Simulation summary

formula & symmetry & case & functional & remark & result \\
\hline
Hf$_2$PbCaO$_6$ & Imm2 & +3% (100) biaxial strain & r2SCAN & - & cell length a 5.661 Å; lattice parameter b 8.297 Å; c lattice constant 5.921 Å; ρ$_{calc}$ 8.362 g cm⁻³; mean nearest-neighbour distance 2.188 Å; minimum first-shell coordination distance d$_{min}$ of Pb 2.623 Å \\
V$_2$Ag$_2$MgBaO$_8$ & P$\bar{3}$ & uniaxial [1$\bar{1}$00] strain of +1.5% & HSE06 & - & cell length a 5.573 Å; c lattice constant 7.232 Å; ρ$_{calc}$ 5.238 g cm⁻³; mean nearest-neighbour distance 1.902 Å; minimum first-shell coordination distance d$_{min}$ of V 1.661 Å; largest V–ligand distance in the first coordination shell 1.722 Å \\
BiIn$_4$ & P$\bar{3}$m1 & uniaxial [1$\bar{1}$00] strain of +1.6% & r2SCAN & - & cell length a 3.498 Å; c lattice constant 13.35 Å; ρ$_{calc}$ 7.949 g cm⁻³; mean nearest-neighbour distance 3.304 Å; minimum first-shell coordination distance d$_{min}$ of In 3.268 Å; largest In–ligand distance in the first coordination shell 3.498 Å \\
FeF$_4$ (iron tetrafluoride) & Cmmm & uniaxial [100] strain of +1.5% & r2SCAN+rVV10 & not the ground state; doubtful: two programs disagree under rVV10 & cell length a 5.972 Å; lattice parameter b 6.719 Å; mean lateral strain ε$_{lat}$ 0.874 % \\